First-principles data

1. Rb(AsF3)(BF4) (space group P1): r2SCAN formation energy from the elements -2.8 eV/atom